AM05 predicts that neutral antisite titanium on the calcium sublattice in Ti₂CaSrO₆ (I4̄2m) (40-site supercell) (remark: doubtful: the moment doesn't fit the electron count, so bands are partly filled on this k-mesh) has a calculated max. energy gap near E_F of 2.359 eV and a calculated energy gap between occupied and unoccupied states of 0.000 eV.
HSE06@PBE gives a neutral chlorine interstitial in CdNa₂Cl₄ (Pbam) (28-site supercell) a calculated max. energy gap near E_F of 3.763 eV, a calculated energy gap between occupied and unoccupied states of 0.276 eV, a net spin magnetization integrated over the cell of 0.999 μB and a largest atomic spin magnetic moment of 0.222 μB.
HSE06@PBE gives a neutral silicon interstitial in beta-trisilicon tetranitride (28-site supercell) a calculated max. energy gap near E_F of 2.103 eV and a calculated energy gap between occupied and unoccupied states of 1.871 eV. In experiments on undoped Si3N4 (amorphous), the band gap is 5.0 eV (stoichiometric).
DFT (PBEsol) gives Sn₃GeSi₂N₈ (Pm) a calculated max. energy gap near E_F of 1.192 eV and a calculated energy gap between occupied and unoccupied states of 1.192 eV.
r2SCAN+rVV10 gives bismuth replacing arsenic (site 2 of 3) in Al₂PAs (Pm) (1-in-12 replacement) a calculated max. energy gap near E_F of 1.344 eV and a calculated energy gap between occupied and unoccupied states of 1.344 eV.
DFT (PBEsol) gives rock-salt LiCl (Fm-3m) a calculated max. energy gap near E_F of 6.354 eV and a calculated energy gap between occupied and unoccupied states of 6.354 eV. Experimentally, it has a band gap of 9.4 eV (NaCl structure).
PBE0@PBE gives a neutral vacant tellurium site (site 5 of 6) in HgCd₅Te₆ (P3m1) (36-site supercell) a calculated max. energy gap near E_F of 1.569 eV and a calculated energy gap between occupied and unoccupied states of 1.569 eV.
PBE+D3 gives nitrogen replacing sulfur in Mg₂SSe (R3̄m) (1-in-8 replacement) (remark: doubtful: the moment doesn't fit the electron count, so bands are partly filled on this k-mesh) a calculated max. energy gap near E_F of 1.490 eV and a calculated energy gap between occupied and unoccupied states of 0.000 eV.